Computed values

crystal & space group & case & method & remark & result \\
\hline
LaNiRhSn$_{2}$ & P4/nmm & - & PET-OMat-S (machine-learned potential) & - & cell volume per atom 21.2 Å³ per atom \\
C$_{6}$H$_{10}$Cl$_{4}$N$_{4}$Pt & P$\bar{1}$ & at a pressure of 0.5 GPa & MS0 & doubtful & direction-averaged hole mass m$_{h}$ (harmonic mean) 5.275 mₑ \\
K2LiBi & Cmcm & - & r2SCAN meta-GGA & - & cell volume per atom 37.3 Å³ per atom \\
Au$_{2}$InBi & P4/mmm & uniaxial [100] strain of -0.75% & vdW-DF-C09 & - & calculated band-gap energy 0.00 eV \\
Co$_{5}$Al$_{6}$ & Immm & - & r2SCAN meta-GGA & - & longest center-to-vertex distance in the Al coordination polyhedron 2.932 Å \\
LuPtC$_{2}$ & P4/nmm & fixed LuNiC$_{2}$ cell & r2SCAN meta-GGA & - & calculated band-gap energy 0.00 eV \\
C$_{14}$H$_{24}$Ge$_{2}$ & C2/m & at a pressure of 4 GPa & r²SCAN+D3(BJ) & - & cell volume per atom 8.0 Å³ per atom \\
KFeSe2 & C2/c & - & SCAN & - & calculated direct band gap 1.048 eV \\
VCu3 & P63/mmc & - & SevenNet-0 (machine-learned potential) & - & G$_{H}$ 54.23 GPa; E$_{VRH}$ 145.6 GPa; ν$_{VRH}$ 0.342; polycrystalline P-wave velocity 5.221 km/s; S-wave velocity of the polycrystalline material 2.559 km/s; Debye temperature Θ$_{D}$ from the average sound velocity 372.6 K \\
CuAuAl$_{2}$Se$_{4}$ & I$\bar{4}$ & - & DFT-LDA & - & calculated direct band gap 0.465 eV \\
Ga$_{2}$SeS & P$\bar{3}$m1 & - & GW (G0W0 from PBE) & - & calculated direct band gap 2.370 eV \\
Li$_{14}$P$_{2}$N$_{6}$O$_{3}$ & P$\bar{3}$ & under biaxial strain of +2.4% in the (0001) plane & HSE06@PBE & - & calculated band-gap energy 4.91 eV \\
Sr2Pt4SnGeSi2 & P-4m2 & at 8 GPa & r2SCAN meta-GGA & - & calculated band-gap energy 0.00 eV \\
Sr$_{4}$Li$_{3}$AgTe$_{4}$F$_{4}$ & I$\bar{4}$2m & - & DFT (PBEsol) & - & cell volume per atom 21.5 Å³ per atom \\
NaLiGeTeO$_{6}$ & R3 & under biaxial strain of +2% in the (0001) plane & PBE0 & - & calculated band-gap energy 5.49 eV \\
Cd2Zn4S2TeSe3 & Cm & - & HSE06 hybrid DFT & - & calculated direct band gap 1.766 eV \\
TiWMoCo & Imm2 & - & DFT (PBEsol) & - & net magnetic moment μ 0.24 μB per atom \\
TaRhCoZn & I$\bar{4}$m2 & - & HSE06 hybrid DFT & doubtful: it includes the strain energy of another functional's geometry & formation energy -0.35 eV atom⁻¹ \\
Ag$_{2}$Sb$_{2}$SeS$_{5}$ & Cm & at a pressure of 3 GPa & HSE06 hybrid DFT & - & calculated band-gap energy 0.00 eV \\
wurtzite CdTe & - & under +3.6% shear between [11$\bar{2}$0] and [1$\bar{1}$00] & Stillinger-Weber (force field) & - & E(ε) − E(0) 2.156 meV atom⁻¹; tangential stress 0.559 GPa \\
Ag7Zn3 & C2/m & - & PET-OMAD-S (machine-learned potential) & - & cell volume per atom 15.8 Å³ per atom \\
SnGe5SeTe5 & Cm & +3% uniaxial strain along [001] & r2SCAN meta-GGA & - & lattice parameter c 7.487 Å \\
La2Pd2Sn & P4/mbm & - & DFT (PBEsol) & - & formation energy -0.90 eV atom⁻¹ \\
Nb$_{2}$Co$_{3}$Cu & R$\bar{3}$m & +2% biaxial strain in (10$\bar{1}$0), no Poisson relaxation & SevenNet-0 (machine-learned potential) & - & E(ε) − E(0) 13.95 meV atom⁻¹; direction-averaged in-plane stress σ$_{ip}$ (positive for tension) 8.223 GPa \\
AsSb & P63/mmc & - & LDA (VWN) & doubtful: it includes the strain energy of another functional's geometry & total-energy difference E − E_C2/m 100.7 meV atom⁻¹ \\
Ga3AlN3P & Imm2 & Cm order with 42% unlike pairs & HSE12 & - & calculated band-gap energy 0.58 eV \\
TiAu$_{2}$Al & P4/mmm & - & SevenNet-l3i5 (machine-learned potential) & doubtful: it relaxed to a cell whose proportions differ from the given one's by over 8% & cell volume per atom 16.9 Å³ per atom \\
Ir$_{7}$RhNi$_{2}$ & P3m1 & uniaxial [0001] strain of +1.5% & r2SCAN meta-GGA & - & E(ε) − E(0) 3.657 meV atom⁻¹; uniaxial stress σ (positive in tension) 5.672 GPa \\
GaNbO$_{4}$ & C2/m & uniaxial [100] strain of +1.5% & DFT-LDA & - & average electron effective mass 1.81 mₑ \\
NdNi2Al5 & Immm & - & DFT (PBEsol) & - & net magnetic moment μ 0.43 μB per atom \\
Ta$_{4}$Mo$_{3}$ & I4/mmm & - & EAM (force field) & - & cell volume per atom 16.9 Å³ per atom \\
IrPd$_{5}$Si$_{3}$ & I$\bar{4}$m2 & - & PET-OMat-S (machine-learned potential) & - & second-order elastic constant C$_{44}$ 44.63 GPa; ν$_{VRH}$ 0.348; polycrystalline P-wave velocity 4.993 km/s; S-wave velocity of the polycrystalline material 2.409 km/s; Debye temperature Θ$_{D}$ from the average sound velocity 323.4 K \\